Computed values

(001) monoclinic VNa3F6 surface, Na termination above F
functional: r2SCAN+U
outward displacement of the outermost Na atoms relative to the slab centre: -0.31 Å